Calculated properties

Rb₂WNCl₅ (space group I4/mmm)
functional: r2SCAN+rVV10
atomic volume: 27.2 Å³ per atom